Q: What does DFT (r2SCAN) give for the thorium platinum germanide ThPtGe (No. 186)?
A: The ωp,min over all directions is 1.34 eV, the highest Drude plasma frequency along any direction is 1.94 eV, the rms electron velocity at the Fermi level is 3.54 10⁵ m/s, the ρλ figure of merit is 58.6 10⁻¹⁶ Ω m², the product of bulk resistivity and mean free path along the most favourable axis is 49.6 10⁻¹⁶ Ω m² and the worst-axis ρλ product is 92.2 10⁻¹⁶ Ω m².

Task: estimate the DFT (r2SCAN) result for K2FeAu(CN)4 (No. 10).
Answer: calculated band gap 1.33 eV

Task: estimate the r2SCAN+rVV10 result for the calcium magnesium cadmium nitride Ca2Mg3CdN4 (No. 156).
Answer: ρ_calc 3.93 g/cc, ΔE vs. competing phases 71 meV per atom and cohesive energy 3.85 eV atom⁻¹

Task: estimate the DFT (r2SCAN) result for LaAlSi (P-6m2).
Answer: calculated band gap 0.00 eV

Q: What does DFT (r2SCAN) give for the lutetium manganese boride LuMnB2 (No. 62)?
A: The maximum local magnetic moment is 2.40 Bohr magnetons and the absolute value of the spin polarization at EF is 0.0 %.

Q: What does r2SCAN+rVV10 give for the sodium thallium cobalt chloride NaTl2CoCl6 (No. 225) (no spin)?
A: The rigidity modulus is 15.8 GPa and the tensile modulus is 40.9 GPa.

Q: What does r2SCAN+U give for the lithium niobium vanadium fluoride LiNbVF6 (No. 102)?
A: The ρ_calc is 3.99 g/cc and the ΔE vs. competing phases is 83 meV per atom.

Task: estimate the r2SCAN+rVV10 result for the cesium mercury nickel chloride Cs2HgNiCl6 (No. 225).
Answer: formation energy per atom -1.56 eV atom⁻¹

Q: What does r2SCAN+rVV10 give for CoBr2Cl2 (No. 164)?
A: The ρ_calc is 3.87 g/cc, the ΔE vs. competing phases is 106 meV per atom and the cohesive energy is 2.65 eV atom⁻¹.

Q: What does DFT (r2SCAN) give for the scandium ruthenium rhodium silicide Sc8Ru3Rh3Si2 (No. 221)?
A: The total magnetic moment per atom is 0.00 Bohr magnetons per atom.

Q: What does r2SCAN+U give for the francium iron fluoride FrFeF3 (No. 40)?
A: The total magnetic moment per atom is 0.00 Bohr magnetons per atom.

Task: estimate the r2SCAN+rVV10 result for dipotassium diselenide (No. 189).
Answer: average volume per atom 33.8 Å³/atom